[r²SCAN] trigonal Fe6O [P-31m]: ΔHf = -0.19 eV/atom